DFT results

We ran r2SCAN on C$_4$H$_8$N$_2$OS in P2$_1$/c and found that its r2SCAN gap without the coupling is 3.21 eV.

We ran r2SCAN on Cs2TiNb6O18 in P-3m1 and found that its mean Bader basin volume (Cs) is 38.3 Å³, its mean Bader basin volume (Ti) is 6.8 Å³, its mean Bader basin volume (Nb) is 9.3 Å³ and its mean Bader basin volume (O) is 14.8 Å³.